reactant complex of the gas-phase abstraction Ir(MeCp)(cod) + CH3 → Ir(cyclo[C(CH2)CHCHCHCH])(cod) + CH4, doublet; cod: 1,5-cyclooctadiene
functional: r2SCAN-D4//ωB97X-D3(BJ)
remark: not checked against measurements
relative enthalpy at 298 K (vs. separated reactants): -6.1 kJ/mol